[r2SCAN meta-GGA] Ta2Ru5Si (Pbam): Ru–Si nearest-neighbor distance = 2.52 angstrom, Ta–Ru nearest-neighbor distance = 2.62 angstrom
[r2SCAN meta-GGA] Zr3Ni6Si5 (No. 59): Ni–Si nearest-neighbor distance = 2.29 angstrom, Zr–Si nearest-neighbor distance = 2.76 angstrom
[r²SCAN+rVV10] Cs2RhCl6 (Fm-3m): Rh–Cl nearest-neighbor distance = 2.33 angstrom, Cs–Cl nearest-neighbor distance = 3.57 angstrom
[r²SCAN+rVV10] CuAl2Cl8 (copper(II) tetrachloroaluminate) (No. 14): Al–Cl nearest-neighbor distance = 2.09 angstrom, Cu–Cl nearest-neighbor distance = 2.31 angstrom
[r²SCAN+U] Zn2V3O8 (No. 186): V–O nearest-neighbor distance = 1.87 angstrom, Zn–O nearest-neighbor distance = 1.94 angstrom
[r2SCAN meta-GGA] Rh2Ga2Ge (No. 164): Rh–Ge nearest-neighbor distance = 2.51 angstrom, Rh–Ga nearest-neighbor distance = 2.52 angstrom
[r2SCAN meta-GGA] LaCeCd2As2O2 (No. 99): Ce–O nearest-neighbor distance = 2.38 angstrom, La–O nearest-neighbor distance = 2.42 angstrom, Cd–As nearest-neighbor distance = 2.75 angstrom
[r²SCAN+rVV10] C16H18S2 (No. 2): C–H nearest-neighbor distance = 1.08 angstrom, NN C–C separation = 1.39 angstrom, C–S nearest-neighbor distance = 1.76 angstrom
[r2SCAN meta-GGA] Hf4CTe5 (No. 12): Hf–C nearest-neighbor distance = 2.27 angstrom, Hf–Te nearest-neighbor distance = 2.82 angstrom
[r2SCAN meta-GGA] GdFe2Ge2 (No. 139): Fe–Ge nearest-neighbor distance = 2.45 angstrom, Gd–Ge nearest-neighbor distance = 3.05 angstrom
[r2SCAN meta-GGA] Tl3RuO7 (Pbam): Ru–O nearest-neighbor distance = 1.83 angstrom, Tl–O nearest-neighbor distance = 2.22 angstrom
[r2SCAN meta-GGA] Zr6Sn2O (P4/mnc): Zr–O nearest-neighbor distance = 2.25 angstrom, Zr–Sn nearest-neighbor distance = 3.05 angstrom